DFT results

When CdZn3Te4 in P-4m2 (-1.6% biaxial strain in the (001) plane) is calculated with HSE06, the calculated smallest direct gap is 2.001 eV.

When Pb2GeSn in R-3m is calculated with HSE06, the volume is 35.1 Å³ per atom.

We ran PBEsol on BaCu2 in Fd-3m and found that its volume is 19.9 Å³ per atom.

When InAl₄SbAs₄ in R3m is calculated with PET-OMAD-S (machine-learned potential), the shear modulus (Hill average) is 30.86 GPa, the Young's modulus (Hill average) is 79.07 GPa, the elastic constant C11 is 105.9 GPa, the elastic constant C12 is 39.27 GPa, the elastic constant C13 is 33.54 GPa and the elastic constant C33 is 117.4 GPa.

When Si2C3 in C2/m is calculated with mBEEF (remark: doubtful: it includes the strain energy of another functional's geometry), the energy of formation is 0.60 eV per atom.

When La₂Sc₃In₂N₇ in R3m is calculated with r2SCAN, the energy of formation is -1.23 eV per atom.

We ran HSE06 on Cs₃LuBrCl₅ in P1 and found that its lowest optical phonon at the zone centre (negative if imaginary) is 16.20 cm⁻¹.

When Zr₂InN in P6₃/mmc (-1% equibiaxial strain in (112̄0)) is calculated with r2SCAN, the lowest optical phonon at the zone centre (negative if imaginary) is 68.41 cm⁻¹.

When TiSiSb in P4/nmm is calculated with PBEsol (remark: without LO-TO splitting), the top optical phonon is 331 cm⁻¹.

We ran AM05 on Mn2FeOsSi8 in I4/mmm (remark: doubtful: it includes the strain energy of another functional's geometry) and found that its energy of mixing from MnFeSi4 and MnOsSi4 in the P4/mmm structure is 12.06 meV/atom.

When Sc4InSnC2 in P-6m2 is calculated with SevenNet-l3i5 (machine-learned potential), the energy of formation is -0.63 eV per atom.

When HgInPSe in R3m is calculated with HSE06, the calculated band gap is 0.62 eV.